| Compound | Case | Theory | Remark | Mixing enthalpy ΔH_mix with respect to MoPBr and WPBr in the same 2D structure [meV atom⁻¹] |
|---|---|---|---|---|
| Mo3WP4Br4 | 2D slab | PW91 | doubtful: it includes the strain energy of another functional's geometry | -2.681 |